Computed values

* Mg<sub>3</sub>Ni<sub>6</sub>Ga<sub>2</sub> [Im-3m, no. 229]: r²SCAN minimum Ni–Ga interatomic distance 2.37 Å, minimum Mg–Ni interatomic distance 2.63 Å
* KVMo<sub>2</sub>O<sub>8</sub> [C2/c, no. 15]: r2SCAN+U minimum Mo–O interatomic distance 1.72 Å, minimum V–O interatomic distance 1.96 Å, minimum K–O interatomic distance 2.74 Å
* La<sub>6</sub>NiRuIn<sub>2</sub> [R-3, no. 148]: r²SCAN minimum La–Ni interatomic distance 2.75 Å, minimum La–Ru interatomic distance 2.75 Å, minimum La–In interatomic distance 3.39 Å
* Cs<sub>2</sub>RbNp<sub>3</sub>O<sub>12</sub> [R-3m, no. 166]: r²SCAN minimum Np–O interatomic distance 1.81 Å, minimum Rb–O interatomic distance 2.99 Å, minimum Cs–O interatomic distance 3.11 Å
* Ca<sub>2</sub>SnBi<sub>5</sub> [Cmmm, no. 65]: r2SCAN+rVV10 minimum Sn–Bi interatomic distance 3.40 Å, minimum Ca–Bi interatomic distance 3.44 Å, Bi–Bi nearest-neighbor distance 3.46 Å
* Ag<sub>3</sub>VO<sub>4</sub> (silver orthovanadate) [P-43n, no. 218]: r²SCAN minimum V–O interatomic distance 1.73 Å, minimum Ag–O interatomic distance 2.34 Å
* La<sub>6</sub>AgZn<sub>3</sub> [P2<sub>1</sub>/m, no. 11]: r²SCAN La–La nearest-neighbor distance 3.09 Å, minimum La–Zn interatomic distance 3.11 Å, minimum La–Ag interatomic distance 3.20 Å
* C<sub>22</sub>H<sub>14</sub>O<sub>3</sub> [Cc, no. 9]: r2SCAN+rVV10 minimum C–H interatomic distance 1.07 Å, C–C nearest-neighbor distance 1.20 Å, minimum C–O interatomic distance 1.24 Å
* Hg<sub>2</sub>AlSbCl<sub>4</sub> [Pbcn, no. 60]: r2SCAN+rVV10 minimum Al–Cl interatomic distance 2.12 Å, minimum Hg–Sb interatomic distance 2.68 Å
* Pd<sub>5</sub>AuSn<sub>3</sub> [P6<sub>3</sub>/mcm, no. 193]: r²SCAN minimum Pd–Sn interatomic distance 2.63 Å, minimum Pd–Au interatomic distance 2.79 Å, Pd–Pd nearest-neighbor distance 2.83 Å
* Zr3PdZn2 [P4mm]: r²SCAN minimum Pd–Zn interatomic distance 2.72 Å, minimum Zr–Pd interatomic distance 2.84 Å, minimum Zr–Zn interatomic distance 2.88 Å
* GdAg<sub>3</sub>P<sub>2</sub>S<sub>8</sub> [C2/c, no. 15]: r²SCAN minimum P–S interatomic distance 2.03 Å, minimum Ag–S interatomic distance 2.54 Å, minimum Gd–S interatomic distance 2.80 Å
* Ag₂ScAlSe₄ [Pmn2₁, No. 31]: r2SCAN+rVV10 minimum Al–Se interatomic distance 2.38 Å, minimum Sc–Se interatomic distance 2.55 Å, minimum Ag–Se interatomic distance 2.60 Å
* TlAcI<sub>4</sub> [C2/m, no. 12]: r2SCAN+rVV10 minimum Ac–I interatomic distance 3.22 Å, minimum Tl–I interatomic distance 3.47 Å
* AgHgPuO<sub>5</sub> [C2/c, no. 15]: r²SCAN minimum Pu–O interatomic distance 1.80 Å, minimum Hg–O interatomic distance 2.00 Å, minimum Ag–O interatomic distance 2.20 Å
* LiPtTeO<sub>6</sub> [P-31c, no. 163]: r²SCAN minimum Te–O interatomic distance 1.95 Å, minimum Pt–O interatomic distance 1.98 Å, minimum Li–O interatomic distance 2.20 Å